Formula	Case	Theory	Remark	Result
amorphous In-Zn oxide (In:Zn = 1:5)	O atom (bonded to 1 In and 3 Zn; 2.95 Å from the defect) at interstitial H (charge -1; as a hydroxyl; nearest metals Zn at 2.5 Å, Zn at 2.5 Å, Zn at 2.5 Å, Zn at 2.6 Å and Zn at 3.1 Å)	LAK on r2SCAN geometries	such values missed their lab check; a learned potential made the glass; it may ionize in a larger cell; metals trap two of the electrons, and in HSE06 such forms are almost never as stable as charge +1; the sign means little, as η is near 1	NQCC C_Q for ¹⁷O 1.54 MHz
amorphous indium gallium zinc oxide with an atomic ratio of In:Ga:Zn = 1:4:1	O atom (bonded to 3 Ga and 1 Zn; 2.83 Å from the defect) at an O vacancy holding one H (charge -1; as H on metal; the missing O was bonded to 1 In, 1 Ga and 1 Zn; nearest metals Zn at 2.2 Å, Ga at 2.2 Å, In at 2.5 Å, Ga at 2.8 Å and Zn at 3.1 Å)	r2SCAN	such values missed their lab check; a learned potential made the glass; it may ionize in a larger cell; metals trap two of the electrons, and in HSE06 such forms are almost never as stable as charge +1; the sign means little, as η is near 1	NQCC C_Q for ¹⁷O 3.04 MHz; η (EFG) 0.91
amorphous indium gallium zinc oxide with an atomic ratio of In:Ga:Zn = 2:3:1	O atom (bonded to 1 In, 1 Ga and 1 Zn at 1.84 to 2.20 Å), quenched structure 6, no defects	LAK on r2SCAN geometries	such values missed their lab check; a learned potential made the glass	NQCC C_Q for ¹⁷O 4.06 MHz
amorphous indium gallium zinc oxide with an atomic ratio of In:Ga:Zn = 3:1:1	O atom (bonded to 2 In and 2 Zn; 3.37 Å from the defect) at interstitial H (charge +1; as a hydroxyl; nearest metals Ga at 2.4 Å, Zn at 2.4 Å, Zn at 2.7 Å, In at 3.0 Å and In at 3.2 Å)	r2SCAN	such values missed their lab check; a learned potential made the glass	NQCC C_Q for ¹⁷O 1.50 MHz; η (EFG) 0.51